{"formula": "amorphous Ga-Zn-O with Ga:Zn = 5:1", "case": "O atom (bonded to 2 Ga and 1 Zn at 1.92 to 1.96 Å), defect-free, melt-quenched sample 4", "xc": "LAK on r2SCAN geometries", "remark": "such values missed their lab check; a learned potential made the glass; the sign means little, as η is near 1", "quadrupole coupling C_Q of ¹⁷O [MHz]": -3.31}